DFT results

## orthorhombic Ga₂Ta₃Hf (Fmm2)
the bands' velocities (r2SCAN, with PBEsol's spin-orbit correction) results
plasma energy in r2SCAN, with any correction for spin-orbit coupling: 3.57 eV

## orthorhombic inverse perovskite Ca₃SiO (Pnma), (100)-oriented surface
r2SCAN results
surface energy: 0.84 J/m²

## rhombohedral AlAsO₃ (R3̄)
r2SCAN0 results
net moment: 0.00 μB per atom

## orthorhombic Al₂ScB₆ (Pbam)
r2SCAN results
energy of formation: -0.36 eV per atom

## cubic Ga₄Ir₄Sr₃ (I4̄3m)
linear response in PBEsol, with spin-orbit coupling results
electron-phonon coupling λ, with spin-orbit coupling: 0.52

## hexagonal Pd₅Sr (P6/mmm), (0001)-oriented surface
r2SCAN+rVV10 results
surface energy: 1.72 J/m²

## tetragonal InAg₂BS₄ (I4̄)
HSE06 results
calculated band gap: 2.17 eV

## monoclinic MnNiP₂O₇ (C2), (010)-oriented surface
r2SCAN+U results
surface energy: 0.91 J/m²